First-principles data

## Mn3Rh3Pt2 [Cmmm]
DFT (r2SCAN) results
plasma energy: 3.19 eV
RMS Fermi velocity: 2.76 ×10⁵ m/s
bulk resistivity × electron mean free path: 14.8 ×10⁻¹⁶ Ω m²
lowest plasma frequency ω_p: 3.08 eV
maximum plasma energy ħω_p: 3.41 eV
ρ × λ (best axis): 12.3 ×10⁻¹⁶ Ω m²

## Ca2ZnPtO6 [P21/c]
DFT (r2SCAN) results
plasma energy: 1.27 eV
RMS Fermi velocity: 1.32 ×10⁵ m/s
bulk resistivity × electron mean free path: 43.5 ×10⁻¹⁶ Ω m²
lowest plasma frequency ω_p: 1.13 eV
maximum plasma energy ħω_p: 1.35 eV
ρ × λ (best axis): 40.1 ×10⁻¹⁶ Ω m²